Simulation summary

We ran r2SCAN on In2 S3 (space group No. 70) and found that its nearest neighbours (In–S) is 2.57 Å.
We ran r2SCAN+U on Ba1 Cd2 Co1 F8 (space group No. 10) and found that its nearest neighbours (Co–F) is 2.06 Å, its nearest neighbours (Cd–F) is 2.20 Å and its nearest neighbours (Ba–F) is 2.57 Å.
When RbAcPd6O8 (space group Pm-3) is calculated with r2SCAN, the nearest neighbours (Pd–O) is 2.10 Å, the nearest neighbours (Ac–O) is 2.52 Å and the nearest neighbours (Rb–O) is 2.63 Å.
When InGeTe3 (space group P21/m) is calculated with r2SCAN+rVV10, the nearest neighbours (In–Te) is 2.75 Å and the nearest neighbours (Ge–Te) is 2.80 Å.
We ran r2SCAN on Sr2Pd3Al9 (space group C2/c) and found that its nearest neighbours (Pd–Al) is 2.63 Å and its nearest neighbours (Sr–Al) is 3.12 Å.
When GdHgSbO (space group P4/nmm) is calculated with r2SCAN, the nearest neighbours (Gd–O) is 2.34 Å and the nearest neighbours (Hg–Sb) is 2.94 Å.
We ran r2SCAN on Fe1 Ni8 Y3 (space group No. 166) and found that its nearest neighbours (Ni–Ni) is 2.45 Å, its nearest neighbours (Fe–Ni) is 2.47 Å and its nearest neighbours (Y–Ni) is 2.83 Å.
When Fe8 Mo3 Ru1 (space group No. 156) is calculated with r2SCAN, the nearest neighbours (Fe–Fe) is 2.35 Å, the nearest neighbours (Fe–Ru) is 2.75 Å and the nearest neighbours (Mo–Fe) is 2.78 Å.